r²SCAN predicts that Mg4SnSe5 (R-3m) has a heat of formation of -1.22 eV atom⁻¹.